Computed values

[PBEsol] tetragonal ZrO2: heat of formation = -3.7 eV atom⁻¹; vs experiment: ZrO2 (phase not stated): formation enthalpy -1090 kJ/mol (298 K)
[PET-OMat-S (machine-learned potential)] TaSi5Ge6 (P-4m2), under 6 GPa: V/N = 21 Å³ per atom